solid Ti(C12H20N)(C7H7) (C12H20N has SMILES CC(C)(C)c1ccc(C(C)(C)C)[n-]1, C7H7 has SMILES C1=CC=C[CH-]C=C1), molecular solid, P21/c, 4 f.u. per primitive cell, assumed isostructural with the zirconium analogue by rev-vdW-DF2 -> mean Ti–N bond distance 2.230 Å, mean Ti–C bond distance 2.261 Å, closest intermolecular H···H contact 2.13 Å, shortest intermolecular C···H distance 2.74 Å, closest intermolecular C···C contact 3.40 Å
solid Ti2(C6H15NSi)2(NMe2)4 (C6H15NSi has SMILES CC(C)(C)[Si](C)(C)[N-2]), crystalline molecular solid, P21/c symmetry, primitive-cell Z = 2 by rev-vdW-DF2 -> mean Ti–N bond distance 1.926 Å, mean bridged Ti-Ti distance 2.809 Å, closest intermolecular H···H contact 2.21 Å, shortest intermolecular C···H distance 2.82 Å, closest intermolecular C···C contact 3.58 Å